DFT results

formula & symmetry & system & method & remark & result \\
\hline
MoC & P-6m2 & W migration by the interstitial mechanism & RPBE on r2SCAN geometries & not checked against measurements & Em (3D) 3.55 eV; transition-state solution energy of W, highest saddle, vs. elemental bulk W 12.23 eV; true interstitial energy above the ground-state configuration on a host lattice site 0.67 eV; migration barrier for purely interstitial diffusion, without occupying a host lattice site 2.93 eV \\
MoO₂Cl* → MoOCl* + O* on Si-terminated Mo₃Si(110) with 8.9 O nm⁻² preadsorbed & - & 1.35 nm² cell & rev-vdW-DF2 & this method missed its lab check on clean surfaces' barriers; the layer has a lower arrangement that the search missed; the barrier may be far too high, as the path may not begin at the reactant's lowest pose; the surface itself rearranges; the layer rearranges into a higher form than its reference, and a lower one may exist; the clean surface was searched harder than the layer & transition-state energy relative to that on the clean surface, both referenced to the gas phase -0.13 eV \\
the gas-phase abstraction Ir(EtCp)(CO)2 + O → Ir(cyclo[C(CHCH3)CHCHCHCH])(CO)2 + OH & - & - & transition-state theory with Eckart tunneling on PBE0-D3(BJ)//ωB97X-D3(BJ) & not checked against measurements; overstated, as the saddle lies below the reactants & log₁₀ of the second-order rate constant (cm³ molecule⁻¹ s⁻¹) in the infinite-pressure limit at 100 °C -9.2; log₁₀ of the second-order rate constant (cm³ molecule⁻¹ s⁻¹) in the infinite-pressure limit at 200 °C -9.2; log₁₀ of the second-order rate constant (cm³ molecule⁻¹ s⁻¹) in the infinite-pressure limit at 300 °C -9.3; log₁₀ of the second-order rate constant (cm³ molecule⁻¹ s⁻¹) in the infinite-pressure limit at 400 °C -9.4 \\
beta-Ga2O3 & C2/m & Ti on Ga's site, charge 0, spin 1/2, on the Ga site with 6 O at a mean 2.00 Å, about Cs symmetry, nucleus: O with 2 Ga at 1.82 to 1.93 Å and 1 Ti at 2.01 Å, 2.01 Å from the atom with the most spin, mean of 2 alike & DFT-HSE06 & - & smallest-magnitude principal value of the ¹⁷O hyperfine tensor 0.77 MHz; ¹⁷O A-tensor eigenvalue of intermediate magnitude 6.61 MHz; ¹⁷O A-tensor eigenvalue of largest magnitude 8.25 MHz; core-polarization contribution to the ¹⁷O isotropic hyperfine coupling constant -0.23 MHz \\
SiO₂ (amorphous, OH coverage 4.1 nm⁻²) & - & reaction O-H* + (O)2Ta(NMe2)3* → (O)3Ta(NMe2)2* + HNMe2 (later ligand exchange; following O-H* + Ta(NMe2)5 → O-Ta(NMe2)4* + HNMe2 and then O-H* + O-Ta(NMe2)4* → (O)2Ta(NMe2)3* + HNMe2; the grafted Ta is bonded to two O of the surface), 1.45 nm² cell & r2SCAN+rVV10 & one patch of a glass that a learned potential made; charges from the smooth valence density & AIM charge of the reacting O atom in the transition structure -1.50 e; AIM charge of the reacting H atom in the transition structure 0.58 e; AIM charge of the reacting Ta atom in the transition structure 2.72 e; AIM charge of the reacting N atom in the transition structure -1.29 e \\
the reaction SiH4* + Cl* → SiH3* + HCl* on Ni/Si-terminated NiSi(111) precovered with 6.9 Cl per nm² & - & 1.16 nm² cell & r2SCAN+rVV10//rev-vdW-DF2 & the same calculation in rev-vdW-DF2 missed its lab check on clean surfaces' barriers; the surface itself rearranges; DFT didn't follow the whole path; it binds differently on the clean surface & transition-state energy relative to that on the clean surface, both referenced to the gas phase 1.00 eV \\
zinc blende AlN with Mg on 12.5% of the cation sites and Zr on 12.5% of the cation sites & - & stress-free, one quasi-random Al36Mg6Zr6N48 cell & DFT (LDA) & not checked against measurements & energy difference from the wurtzite phase, E − E_wurtzite 40.1 meV per formula unit \\
bixbyite diindium trioxide & No. 206 & Ni-on-In substitution, S6-symmetric In site, charge -1, 2 unpaired electrons & HSE06 (partly with r2SCAN force constants) + T-matrix & not checked against measurements; the defect's scattering is probably a little low; a charged defect's resonance can depend on the cell's size; leaves out scattering by the defect's spin or reorientation & ν_res, lowest resonant scattering frequency of phonons, sharp or broad, from phase shifts 4.8 THz \\
ordered AlSb₀.₅As₀.₅ & No. 115 & Re-on-Al substitution, an ordered alloy & DD-RSH-CAM & spin-orbit coupling matters here, and is left out; less sure for a partly filled d or f shell & (+/0) defect level above the top of the valence band 0.48 eV; (+/0) defect level below the bottom of the conduction band 0.94 eV \\
(Si, C)-codoped rock-salt AlN with 2.08% of the cations replaced by Si and 2.08% of the anions by C & - & stress-free, one quasi-random Al47SiCN47 cell & r2SCAN+rVV10 & this method missed its lab check & energy difference from the wurtzite phase, E − E_wurtzite 328.3 meV per formula unit \\
Si₂H₆* → SiH₃SiH₂* + H* on the Si-terminated CoSi₂(111) surface with 3.6 CO/nm² preadsorbed & - & 1.12 nm² cell & harmonic transition-state theory on r2SCAN+rVV10//rev-vdW-DF2 & the same calculation in rev-vdW-DF2 missed its lab check on clean surfaces' barriers; an adsorbed state may be short-lived & log10 of the reverse reaction rate per site in s⁻¹ at unit coverages and 300 °C 2.6 \\
sapphire (aluminum(III) oxide) & - & Zn-on-Al substitution paired with a H interstitial, net spin 0 μB at charge 0 and 1 μB at charge -1, in a metastable form at charge 0 & r2SCAN + one-dimensional multiphonon theory with HSE06 coupling & one charge is never the lowest (negative U); one vibration describes it poorly; from an extrapolated curve; such values missed their lab check badly, and real capture can be far faster & σn(T = 300 K) for direct multiphonon capture of an electron at a defect of charge 0 7.4e-20 cm² \\
rutile tin(IV) oxide & - & Si-on-Sn substitution, net spin 1 μB at charge +1 and 0 μB at charge 0 & HISS & such values missed their lab check & Franck–Condon shift dFC in charge state +1, from the geometry of charge state 0 1.46 eV; Huang–Rhys factor for lattice relaxation after the charge-state change 0 → +1, evaluated in charge state +1 46; effective mode energy in charge state +1, one-dimensional +1/0 configuration coordinate 28 meV; Franck–Condon shift dFC in charge state 0, from the geometry of charge state +1 1.51 eV; Huang–Rhys factor for lattice relaxation after the charge-state change +1 → 0, evaluated in charge state 0 45; effective mode energy in charge state 0, one-dimensional +1/0 configuration coordinate 30 meV \\
gallium mononitride & No. 186 & ordered In-for-Ga substitution (1 per 4 Ga sites), wurtzite structure, neutral Ga3InN4 cell of symmetry P3m1, In fills whole (0001) planes, in shear on (10-10) along [-12-10], other stresses relaxed & DFT-r2SCAN & - & elastic strain energy per atom at a shear strain of 21% 140.3 meV/atom; elastic strain energy per atom at a shear strain of 24.5% 182.4 meV/atom; elastic strain energy per atom at a shear strain of 28% 226.0 meV/atom; elastic strain energy per atom at a shear strain of 29.8% 247.5 meV/atom; elastic strain energy per atom at a shear strain of 31.5% 268.5 meV/atom \\
TiN & Fm-3m & ordered alloy with Co on 1 of 8 Ti sites, neutral Ti7CoN8 cell of symmetry Fm-3m & DFT-PBEsol & - & average lattice constant a (per host unit cell) 4.196 Å \\
clean (101̄0) surface of AlN & - & Mo atom (in F4Mo; bonded to 4 F, and to 2 N of the surface) of reacted MoF6 (split into F4Mo (on Al and N) and 2 × F (on Al)), coverage 1.08 per nm² & r2SCAN+rVV10 & other products may be lower & minimum bond distance r_min(Mo–F) 1.83 Å; largest bonded Mo–F distance 2.24 Å; minimum adsorbate–substrate bond length d(Mo–N) 1.75 Å; longest Mo–N bond length to the surface 1.94 Å; height above the topmost non-hydrogen atom of the adsorbate-free surface 1.3 Å \\
SiCl adsorbed on Si-terminated NiSi2(111) precovered with 15.6 Si per nm² & - & 1.15 nm² cell & rev-vdW-DF2 & this method missed its lab check on clean surfaces; the surface itself rearranges & formation energy referenced to gas-phase SiH₄, HCl and H₂ -0.57 eV; ΔΔE_ads vs. clean surface (positive = weaker binding) 0.29 eV \\
amorphous GaZnO_x (Ga/Zn = 2/1) & - & Ga atom (bonded to 5 O; 3.78 Å from the defect) at interstitial H (charge -1; as a hydroxyl; nearest metals Zn at 2.3 Å, Ga at 2.5 Å, Ga at 3.1 Å, Zn at 3.4 Å and Ga at 3.4 Å) & DFT-r2SCAN & not checked against measurements; a learned potential made the glass; metals trap two of the electrons; without the cell's charged background, about 0.2 eV higher per unit of positive charge; with the core hole its sign may differ & initial-state Ga 1s core-level binding energy shift relative to the Ga average in the defect-free film 0.01 eV; initial-state Ga 1s core-level shift (CLS) from the same atom's binding energy in the pristine structure -0.03 eV \\
interstitial O atom close to the interface of amorphous HfO₂ with single-layer WS₂ & - & 0.1 Å into the monolayer WS2 from interface 1, bonded to 1 S at charge 0, bonded to 1 H + 1 Hf at charge -2 & HSE06+D3(BJ) & one site in one model; a metastable level; the defect moves or rebonds away from this site; this method missed its lab check; includes rebonding & vertical trap level above EV of monolayer WS₂ for charge -1 to -2 2.14 eV; structural relaxation energy after vertical charging, q = -1 to q = -2 1.84 eV; offset ΔQ of the potential energy minima in the configuration coordinate diagram, -1/-2 8.3 amu^½ Å \\
boron monoarsenide & No. 216 & in shear on (111) along [1-10], other stresses relaxed & DFT-r2SCAN & - & normal strain εn across the shear plane at γ = 21% 1.2 %; normal strain εn across the shear plane at γ = 24.5% 1.4 %; normal strain εn across the shear plane at γ = 28% 1.5 %; normal strain εn across the shear plane at γ = 31.5% 1.7 %; normal strain εn across the shear plane at γ = 35% 2.0 %; normal strain εn across the shear plane at γ = 38.5% 2.5 % \\
single Ni interstitial in amorphous SiOₓ, x = 1.75 & - & mean over cells' lowest sites & HSE06 on r2SCAN geometries & not checked against measurements; the glass is a bond-switching model & (2+/+) defect level above the top of the valence band 0.55 eV; (+/0) defect level above the top of the valence band 2.79 eV; (0/-) defect level above the top of the valence band 4.38 eV \\
O vacancy occupied by a single H atom in amorphous In-Ga-Sn-O (In:Ga:Sn = 1:1:1) & - & mean over sites & HISS + transition-state theory with r2SCAN prefactors & a learned potential made the glass; not checked against measurements; in r2SCAN it would probably ionise first at some sites & lg(k/s⁻¹) at 100 °C of the lowest-barrier reaction turning metal-bound H into hydroxyl, q = +1 -5.5; lg(k/s⁻¹) at 250 °C of the lowest-barrier reaction turning metal-bound H into hydroxyl, q = +1 -0.3; lg(k/s⁻¹) at 400 °C of the lowest-barrier reaction turning metal-bound H into hydroxyl, q = +1 2.7 \\
hydroxylated monoclinic HfO₂(1̄11) surface (2.3 terminal OH/nm², 2.3 bridging OH/nm²) & - & C atom (bonded to H, 2 C and Ru; one of 4 alike) of intact adsorbed tricarbonyl(1,3-cyclohexadiene)ruthenium, coverage 0.76 per nm² & r2SCAN ΔSCF on r2SCAN+rVV10 geometries & not checked against measurements & core-level C 1s binding-energy shift (relative to C bonded to H, 2 C and Ru in gaseous Ru(chd)(CO)3, a mean over 4 such atoms) -0.57 eV; initial-state part of the C 1s shift (relative to C bonded to H, 2 C and Ru in gaseous Ru(chd)(CO)3, a mean over 4 such atoms) 0.43 eV; final-state (screening) part of the C 1s shift (relative to C bonded to H, 2 C and Ru in gaseous Ru(chd)(CO)3, a mean over 4 such atoms) -1.00 eV \\
clean Ru(0001) surface & - & Si atom (bonded to C and 3 Cl) of intact adsorbed SiMeCl3, coverage 0.99 per nm² & PBEsol ΔSCF on r2SCAN+rVV10 geometries & its lab check passed, but had no case like this; at best metastable, as a reacted form is lower & Si 2p3/2 core-level binding energy (CLBE, Fermi-level reference, aligned to one measured peak) 102.59 eV \\
copper dialuminide & No. 140 & Ru_Cu-O_i pair, θ phase structure, 96-site supercell, 3.82 Å apart, sharing 1 host neighbour, O beside 4 Al & PBEsol on rescaled r2SCAN geometries & not checked against measurements & binding energy (positive for attraction) 0.122 eV \\
non-crystalline In–Ga–Zn oxide with [In]:[Ga]:[Zn] = 3:1:2 & - & Ga atom (bonded to 4 O; 3.81 Å from the defect) at interstitial H (charge +1; as a hydroxyl; nearest metals Zn at 2.3 Å, Zn at 2.5 Å, Zn at 2.8 Å, Ga at 3.1 Å and Zn at 3.1 Å) & DFT-r2SCAN & not checked against measurements; a learned potential made the glass; without the cell's charged background, about 0.2 eV higher per unit of positive charge; with the core hole its sign may differ & initial-state Ga 1s core-level binding energy shift relative to the Ga average in the defect-free film -0.07 eV; initial-state Ga 1s core-level shift (CLS) from the same atom's binding energy in the pristine structure -0.06 eV \\
an extra Al atom in amorphous La2Hf2O7 & - & charge +1, Fermi level at mid-gap, mean over cells' lowest sites & DD-PBE0 on r2SCAN geometries & not checked against measurements; a learned potential made the glass; charge or spin leaves the guest in some cells & solution energy (atomic Al reference) -4.03 eV \\
non-crystalline In–Ga–Zn oxide with [In]:[Ga]:[Zn] = 1:1:2 & - & O atom (bonded to 1 Ga and 3 Zn; 3.50 Å from the defect) at an O vacancy holding one H (charge +1; as H on metal; the missing O was bonded to 2 Ga and 1 Zn; nearest metals Ga at 1.7 Å, Zn at 2.1 Å, Ga at 2.4 Å, Zn at 3.5 Å and Zn at 3.6 Å) & DFT-r2SCAN & such values missed their lab check; a learned potential made the glass & ¹⁷O quadrupolar coupling constant C_Q -3.45 MHz; η (EFG) 0.43 \\
O vacancy near the amorphous Y₂O₃/amorphous SiO₂ interface & - & 3.7 Å into the amorphous Y2O3 from interface 1, at a site bonded to 3 Y & DFT-HSE06 & one site in one model; a lower structure may be missing; this method missed its lab check & ε(+2/+1) − E_VBM, a-Y₂O₃ 3.66 eV; energy from the +2/+1 transition level up to the amorphous Y₂O₃ CBM 1.50 eV; ε(+2/+1) − E_VBM, a-SiO₂ 5.21 eV; energy from the +2/+1 transition level up to the amorphous SiO₂ CBM 2.26 eV \\
F migration (inward) at NiAl(100) (Al termination) & - & the most weakly bound atom of an adsorbed layer of 4.5 F atoms/nm² (3 per cell), with the others left on the surface, from its most stable site up to 2.15 Å deep to that 2.15 to 4.3 Å deep & r2SCAN+rVV10 on rescaled rev-vdW-DF2 geometries & not checked against measurements; metastable, as a structure with another adatom moved lies lower & zero-point-exclusive overall barrier height 1.15 eV \\
HfZrO4 & Pc & C on O's site next to F on O's site, polar orthorhombic phase, Hf and Zr in alternate (001) planes, charge -2, spin 1/2, on the O site with 1 Hf and 2 Zr at a mean 2.11 Å and the O site with 2 Hf and 2 Zr at a mean 2.19 Å, about C1 symmetry, nucleus: Zr with 7 O at 2.08 to 2.22 Å, 3.31 Å from the atom with the most spin & DFT-HSE06 & - & atomic spin population (Voronoi partitioning) 0.117 electrons; s-projected spin magnetization within the atom's PAW sphere 0.007 electrons; d-orbital spin population in the atom's PAW sphere 0.085 electrons \\
hexagonal lanthanum sesquioxide & No. 164 & C-on-La substitution, net spin 1 μB at charge +2 and 0 μB at charge +1 & DD-r2SCAN & the same atoms are lower as another defect; such values missed their lab check & effective mode energy in charge state +2, one-dimensional +2/+1 configuration coordinate 22 meV; Franck–Condon shift dFC in charge state +1, from the geometry of charge state +2 1.48 eV; Huang–Rhys factor for lattice relaxation after the charge-state change +2 → +1, evaluated in charge state +1 53; effective mode energy in charge state +1, one-dimensional +2/+1 configuration coordinate 24 meV; emission FWHM at 0 K for electron capture in charge state +2 0.54 eV \\